Computed values

conversion of the ring species cyclo[CCCH2CHCCHCHCH]* to cyclo[CCCHCHCCHCHCH]* with release of H* onto Rh(100) by rev-vdW-DF2 (remark: this method missed its lab check) → intrinsic activation energy of the surface step, from the adsorbed reactant 1.00 eV
decomposition of surface-bound CHCHCC(O)CH2CH2CC to surface-bound CCHCC(O)CH2CH2CC and hydrogen adatom on Ir(100) by RPBE//rev-vdW-DF2 → intrinsic activation energy of the surface step, from the adsorbed reactant 1.08 eV
step HCOOH* → CHOH* + O* on COD-precovered Ru(0001) (1.3 COD/nm²), 1.59 nm² cell, cod: 1,5-cyclooctadiene by optB88-vdW//rev-vdW-DF2 (remark: the same calculation in rev-vdW-DF2 missed its lab check on clean surfaces' barriers) → intrinsic activation energy of the surface step, from the adsorbed reactant 0.70 eV